Calculated properties

## CsTl2CuCl5 (space group I422)
r2SCAN+U+rVV10 results
largest spin moment within a sphere: 0.55 μB
best other order less best altermagnet: -0.4 meV per magnetic atom